Computed values

At the r²SCAN level, a Si dangling bond (backed by two N and one O) with P in place of the Si near the interface of SiO2 on Si3N4 (0.7 angstroms inside the Si3N4 (amorphous) from interface 2) (remark: one site in one model; one charge is only metastable; the glass itself may hold the carrier; the same calculation in HSE06 missed its lab check) shows a trap energy ET − EV for the +1/0 transition, with respect to the a-Si3N4 valence band of -0.15 eV.